First-principles data

compound  space group  theory  free f ion's effective moment at 300 K [μB]
Ho2MgSi2  #127  the free ion's multiplets  10.5